{"compound": "intermetallic BaZn2", "space_group": "#15", "method": "r²SCAN", "dip position in the reflection spectrum [nm]": 740, "reflectance at the dip [%]": 50}
{"compound": "BaCaLa2In4", "space_group": "R-3m", "method": "r²SCAN", "interband part of Im ε(ω) at a photon energy of 0.5 eV": 48, "interband part of Im ε(ω) at a photon energy of 0.75 eV": 26, "interband part of Im ε(ω) at a photon energy of 1 eV": 22, "interband part of Im ε(ω) at a photon energy of 1.25 eV": 27, "interband part of Im ε(ω) at a photon energy of 1.5 eV": 27, "interband part of Im ε(ω) at a photon energy of 2 eV": 23}
{"compound": "Ca2Au3", "space_group": "Immm", "method": "r²SCAN", "second-order elastic constant C11 [GPa]": 101, "second-order elastic constant C12 [GPa]": 71.9, "second-order elastic constant C13 [GPa]": 48.1, "second-order elastic constant C22 [GPa]": 99.7, "second-order elastic constant C23 [GPa]": 45.9, "second-order elastic constant C33 [GPa]": 91.4}
{"compound": "intermetallic Ti2TaPd", "space_group": "#123", "method": "r²SCAN", "second-order elastic constant C11 [GPa]": 191, "second-order elastic constant C12 [GPa]": 177, "second-order elastic constant C13 [GPa]": 133, "second-order elastic constant C33 [GPa]": 198, "second-order elastic constant C44 [GPa]": 79.2, "second-order elastic constant C66 [GPa]": 75.6}
{"compound": "Ca2Fe2Si2N", "space_group": "C2/m", "method": "r²SCAN", "calcium 3d density of states at the Fermi energy per eV per calcium atom": 0.19, "iron 3d density of states at the Fermi energy per eV per iron atom": 0.65, "silicon 3p density of states at the Fermi energy per eV per silicon atom": 0.26, "nitrogen 2p density of states at the Fermi energy per eV per nitrogen atom": 0.11}
{"compound": "intermetallic Nb2RhIr9", "space_group": "#123", "method": "r²SCAN", "niobium 4d density of states at the Fermi energy per eV per niobium atom": 0.39, "rhodium 4d density of states at the Fermi energy per eV per rhodium atom": 1.72, "iridium 5d density of states at the Fermi energy per eV per iridium atom": 0.63}
{"compound": "holmium oxide fluoride", "space_group": "#166", "method": "r²SCAN", "in-plane (ab) hole effective mass [mₑ]": 1.9}
{"compound": "strontium cadmium antimonide (Sr11Cd6Sb12)", "space_group": "#12", "method": "r2SCAN+rVV10", "electron DOS effective mass [mₑ]": 1.0, "conduction-band effective DOS at 300 K [cm⁻³]": 2.6e+19, "energy difference between the first and second conduction bands [eV]": 0.01, "effective hole mass [mₑ]": 0.30, "m_h* (DOS) [mₑ]": 0.47, "N_V (300 K) [cm⁻³]": 8.1e+18}
{"compound": "intermetallic Y2CoRhGa4", "space_group": "#38", "method": "r²SCAN", "bare plasma frequency ω_pl [eV]": 2.50, "√⟨v_F²⟩ [×10⁵ m/s]": 2.52, "ρ·λ [×10⁻¹⁶ Ω m²]": 22.6, "plasma frequency along the direction where it is lowest [eV]": 2.34, "maximum plasma energy ħω_p [eV]": 2.70, "best-axis ρλ [×10⁻¹⁶ Ω m²]": 18.8}
{"compound": "intermetallic Hf3Co2Rh", "space_group": "#123", "method": "r²SCAN", "fractional change in magnetic moment per fractional change in volume": 1.45, "bulk modulus (K) [GPa]": 163}
{"compound": "intermetallic Pd2Bi", "space_group": "#63", "method": "r²SCAN", "volume-normalized absorption cross section of a small nanosphere in water (400–700 nm) [μm²/μm³]": 15, "volume-normalized absorption cross section of a small nanosphere in water (700–1350 nm) [μm²/μm³]": 4.6}
{"compound": "cesium potassium magnesium chloride (Cs3KMg2Cl8)", "space_group": "#164", "method": "HSE", "theoretical minimum direct band gap [eV]": 6.43, "theoretical band gap including spin-orbit coupling [eV]": 6.39}
{"compound": "intermetallic VCrNi6", "space_group": "#25", "method": "r²SCAN", "DOS at the Fermi level [per eV per atom]": 0.87}
{"compound": "potassium zinc cobalt fluoride (K2ZnCoF6)", "space_group": "#225", "method": "r2SCAN+U", "electron DOS effective mass [mₑ]": 34, "conduction-band effective DOS at 300 K [cm⁻³]": 4.9e+21, "energy difference from the first conduction band to the next with the same spin [eV]": 0.41, "effective hole mass [mₑ]": 28, "m_h* (DOS) [mₑ]": 15, "N_V (300 K) [cm⁻³]": 1.5e+21}
{"compound": "intermetallic La3NiCu", "space_group": "#12", "method": "r²SCAN", "total magnetic moment per atom [μ_B/atom]": 0.16}
{"compound": "intermetallic Au10Zn6Ga", "space_group": "#162", "method": "r²SCAN", "number of electrons in occupied 5d states per Au atom": 9.8, "barycentre of the filled part of the Au 5d band referenced to the Fermi energy [eV]": -4.85, "number of electrons in occupied 3d states per Zn atom": 10, "barycentre of the filled part of the Zn 3d band referenced to the Fermi energy [eV]": -7.80, "number of electrons in occupied 4s states per Ga atom": 1.5, "barycentre of the filled part of the Ga 4s band referenced to the Fermi energy [eV]": -6.56}